Computed values

ZnInAlS4 (space group I-4) / r2SCAN / refractive indices for light polarised (across c) 2.263 / refractive indices for light polarised (along c) 2.250
Cd<sub>2</sub>SnSiP<sub>4</sub> (space group No. 82) / r2SCAN / refractive indices for light polarised (across c) 3.175 / refractive indices for light polarised (along c) 3.180